crystal & symmetry & method & G_VRH [GPa] & aggregate Young's modulus Y (VRH) [GPa] & second-order elastic constant C11 [GPa] & second-order elastic constant C12 [GPa] & second-order elastic constant C13 [GPa] & second-order elastic constant C33 [GPa] \\
\hline
TiIrRhAl6 & P4mm, #99 & PET-OMat-S (machine-learned potential) & 50.03 & 129.5 & 202.7 & 20.23 & 85.45 & 160.5 \\